formula; space group; case; functional; remark; result; measured
(100) Zr₂Rh₂Ag surface; No. 127; 7.5-Å-thick slab; HSE06; doubtful; density of states within about 0.2 eV of the Fermi level 0.698 states/eV per atom; -
W₂MoReS₈; No. 44; -; MS1; -; density of states within about 0.4 eV of the Fermi level 0.234 states/eV per atom; -
Co (cobalt); No. 191; (0001)-oriented surface, 8.8-Å-thick slab; r²SCAN; -; surface energy 2.72 J/m²; Co (Fm-3m): mean surface energy = 2.282 J/m² (high temperature, near melting point)
MgPb₃S₄; No. 12; -; rev-vdW-DF2; -; theoretical gap between filled and empty levels 0.039 eV; -
(010) Sc₂TiRu₃Si₃ surface; No. 38; 17.4-Å-thick slab; PBEsol; -; surface energy 2.40 J/m²; -
(112̄0) CdGaSbSe surface; No. 160; 19.4-Å-thick slab; r²SCAN; -; electron affinity 4.07 eV; -
YTiPd₆; No. 25; -; LDA; -; density of states within about 0.4 eV of the Fermi level 0.521 states/eV per atom; -
Y2PtAg; P4/mmm; neutral Ag-on-Y antisite, 32-atom cell, from the pure elements; PBEsol; -; formation energy 0.81 eV; -